| Compound | Case | Theory | Remark | Activation energy E_a (reference: reactants adsorbed separately) [eV] |
|---|---|---|---|---|
| the reaction Ru(tmm)(CO)3* + O* → Ru(tmm)(CO)2* + CO2* on Ru(0001) | tmm: trimethylenemethane | optB88-vdW//rev-vdW-DF2 | the same calculation in rev-vdW-DF2 missed its lab check; only an estimate, as no saddle converged | 1.52 |
| the reaction Mo((CH3)3CN)2Cl2* + BH2* → Mo((CH3)3CN)2Cl* + BH2Cl* on Mo(110) | - | RPBE//rev-vdW-DF2 | - | 1.29 |